First-principles data

We ran the RPA on formation and cohesion (on r2SCAN's orbitals) on Pt2MnAl (space group I4/mmm) (remark: from α-Mn) and found that its formation energy by the RPA is -0.85 eV per atom.